DFT results

DFT-PBEsol gives a slab model of the (100) surface of ScAuAg (thickness ≈ 9 Å, Pd substituted for the outermost Ag) a mean nearest-neighbour distance of 2.749 Å, a thickness d from the bottommost to the topmost atom of 6.956 Å and a distance from a substituted site to the nearest host atom in the film of 2.688 Å.
DFT-r2SCAN gives the (110) surface of Ca2LaRh in Cmcm (7.5 Å film) a mean nearest-neighbour distance of 2.682 Å, a distance between the top and bottom atomic planes of the slab of 6.950 Å and a shortest interatomic distance d_min of 2.347 Å.
DFT-r2SCAN predicts that a (10-10)-oriented surface of La2Rh3Zn in P6_3/mmc, No. 194 (t_film = 9.6 Å) has a mean nearest-neighbour distance of 2.695 Å, a distance between the top and bottom atomic planes of the slab of 8.268 Å and a shortest interatomic distance d_min of 2.530 Å.
DFT-r2SCAN gives a (100)-oriented surface of Sc2PdSi2 in P4/mbm, No. 127 (t_film = 9.5 Å) a mean nearest-neighbour distance of 2.569 Å, a distance between the top and bottom atomic planes of the slab of 8.408 Å and a shortest interatomic distance d_min of 2.400 Å.
DFT-r2SCAN gives a (110)-oriented surface of Hf3MoRu2 in P4/mmm, No. 123 (t_film = 4.5 Å) a mean nearest-neighbour distance of 2.632 Å, a distance between the top and bottom atomic planes of the slab of 2.442 Å and a shortest interatomic distance d_min of 2.624 Å.
DFT-r2SCAN predicts that a (100)-oriented surface of Ti2IrGe2 in P4/mnc, No. 128 (t_film = 9.6 Å) has a mean nearest-neighbour distance of 2.538 Å, a distance between the top and bottom atomic planes of the slab of 8.614 Å and a shortest interatomic distance d_min of 2.454 Å.
DFT-PBEsol predicts that a slab model of the (100) surface of Y2HfGa2 (roughly 14 angstroms thick, using the ordered phase's crystallographic axes, outermost gallium atoms replaced by indium) has a mean nearest-neighbour distance of 2.815 Å, a thickness d from the bottommost to the topmost atom of 13.39 Å and a distance from a substituted site to the nearest host atom in the film of 2.843 Å.
DFT-r2SCAN predicts that a (110)-oriented surface of Y5Ir4Ni in P4/mmm, No. 123 (t_film = 4.7 Å) has a mean nearest-neighbour distance of 2.729 Å, a distance between the top and bottom atomic planes of the slab of 2.568 Å and a shortest interatomic distance d_min of 2.539 Å.
DFT-PBEsol gives a (110) film of HfTa2Mn3 (about 9 Å thick, with Co for the outermost Mn) a mean nearest-neighbour distance of 2.514 Å, a thickness d from the bottommost to the topmost atom of 6.801 Å and a distance from a substituted site to the nearest host atom in the film of 2.450 Å.
DFT-r2SCAN gives a (110)-oriented surface of WIr2Ga in P4/mmm, No. 123 (t_film = 10.0 Å) a mean nearest-neighbour distance of 2.592 Å, a distance between the top and bottom atomic planes of the slab of 8.863 Å and a shortest interatomic distance d_min of 2.487 Å.
DFT-r2SCAN gives a (100)-oriented surface of BaAg2Bi2 in P4/nmm, No. 129 (t_film = 4.9 Å) a mean nearest-neighbour distance of 2.924 Å, a distance between the top and bottom atomic planes of the slab of 3.358 Å and a shortest interatomic distance d_min of 2.798 Å.
DFT-r2SCAN predicts that a (10-10)-oriented surface of ThIrAl in P-62m, No. 189 (t_film = 6.2 Å) has a mean nearest-neighbour distance of 2.694 Å, a distance between the top and bottom atomic planes of the slab of 4.904 Å and a shortest interatomic distance d_min of 2.567 Å.
DFT-r2SCAN gives a (010)-oriented surface of Ba2SnGe in Amm2, No. 38 (t_film = 7.7 Å) a mean nearest-neighbour distance of 3.101 Å, a distance between the top and bottom atomic planes of the slab of 5.493 Å and a shortest interatomic distance d_min of 2.751 Å.
DFT-r2SCAN predicts that a (100)-oriented surface of In2GaP2Sb in I-4m2, No. 119 (t_film = 10.5 Å) has a mean nearest-neighbour distance of 2.507 Å, a distance between the top and bottom atomic planes of the slab of 9.497 Å and a shortest interatomic distance d_min of 2.337 Å.
DFT-r2SCAN gives the (101) surface of BaCaPb in P4/nmm (4.4 Å film) a mean nearest-neighbour distance of 3.354 Å, a distance between the top and bottom atomic planes of the slab of 3.131 Å and a shortest interatomic distance d_min of 3.245 Å.
DFT-r2SCAN gives a (001)-oriented surface of Nb10Mo in C2/m, No. 12 (t_film = 6.2 Å) a mean nearest-neighbour distance of 2.672 Å, a distance between the top and bottom atomic planes of the slab of 4.995 Å and a shortest interatomic distance d_min of 2.510 Å.